First-principles data

Within HSE06 on r2SCAN geometries, a Ga atom (bonded to 4 O; 2.71 Å from the defect) at interstitial H (charge -1; as H on metal; nearest metals Zn at 1.6 Å, Zn at 1.7 Å, Ga at 2.7 Å, In at 2.9 Å and In at 3.3 Å) in a-InGaZnO4 obtained at a quenching rate of 3 K ps⁻¹ (remark: such values missed their lab check; a learned potential made the glass; usually not the lowest form at this charge) is found to have a quadrupole coupling C_Q of ⁷¹Ga of 20.2 MHz.